According to GGA-PBE, Pb2CGe (space group No. 160) has a density of states within about 0.2 eV of the Fermi level of 0.221 states/eV per atom.

At the revPBE+D3(BJ) level, bismuth-I (remark: doubtful: the k-mesh, or the interpolation on it, may be too coarse) shows a density of states within about 0.2 eV of the Fermi level of 0.058 states/eV per atom.

At the GGA-PBEsol level, B1 scandium nitride ((001) biaxial strain, ε = -3%) shows a density of states within about 0.2 eV of the Fermi level of 0.036 states/eV per atom, an energy relative to the unstrained cell of 34.59 meV/atom and a mean in-plane stress, positive in tension of -17.56 GPa.

At the GGA-PBE level, Mg3Cu3Sb4 (space group P-43m) shows a density of states within about 0.2 eV of the Fermi level of 0.456 states/eV per atom.

At the DFT-LDA level, VMoSTe3 (space group No. 156) (remark: doubtful) shows a density of states within about 0.2 eV of the Fermi level of 0.349 states/eV per atom and a spin polarisation near the Fermi level of -16.02 %.

At the GGA-PBE level, YNbCS (space group No. 160) (3 GPa) shows a density of states within about 0.2 eV of the Fermi level of 0.272 states/eV per atom and a mean Fermi velocity of 3.254 10⁵ m/s.

At the r²SCAN level, TaRh3 (space group No. 221) (in the unit cell of TaCo3) shows a density of states within about 0.2 eV of the Fermi level of 0.358 states/eV per atom and a mean Fermi velocity of 7.392 10⁵ m/s.

At the GGA-PBE level, Li3Mg5 (space group No. 156) (in the unit cell of Li3Ag5) shows a density of states within about 0.2 eV of the Fermi level of 0.370 states/eV per atom.

According to GGA-PBEsol, a sheet of Nb2Se2STe (+1% uniaxial strain in its plane, at right angles to a shortest lattice vector) has a density of states within about 0.2 eV of the Fermi level of 0.859 states/eV per atom, an energy relative to the unstrained cell of 0.774 meV/atom and a uniaxial stress, positive in tension of 0.836 N/m.

According to GFN1-xTB (tight binding), SnSi6C3 (space group No. 8) has a density of states within about 0.2 eV of the Fermi level of 0.245 states/eV per atom.

According to r²SCAN, hexagonal molybdenum phosphide has a density of states within about 0.2 eV of the Fermi level of 0.380 states/eV per atom and a mean Fermi velocity of 6.334 10⁵ m/s.

According to GGA-PBE, titanium monosilicide (space group No. 65) (+2% strain along [010], no Poisson relaxation) has a density of states within about 0.2 eV of the Fermi level of 0.620 states/eV per atom, an energy relative to the unstrained cell of 2.616 meV/atom and a uniaxial stress, positive in tension of 2.658 GPa.

According to GGA-PBEsol, Ti2MoCu3 (space group No. 156) (15 GPa) has a density of states within about 0.2 eV of the Fermi level of 0.914 states/eV per atom.

According to PW91, ZrMoN2 (space group No. 156) (in the unit cell of TiMoN2) has a density of states within about 0.2 eV of the Fermi level of 0.476 states/eV per atom and a mean Fermi velocity of 2.519 10⁵ m/s.

According to GGA-PBEsol, Co3Pt (space group No. 221) (20 GPa) has a density of states within about 0.2 eV of the Fermi level of 1.214 states/eV per atom, a mean Fermi velocity of 3.412 10⁵ m/s, a spin polarisation near the Fermi level of -48.37 % and a largest spin moment on one atom of 1.608 μB.

According to r²SCAN, CaY6Ag (space group No. 187) has a density of states within about 0.2 eV of the Fermi level of 1.793 states/eV per atom.